Computed values

* Sb₂B₃N₃Te₃ (space group P321, No. 150): r²SCAN+rVV10 calculated band-gap energy 0.71 eV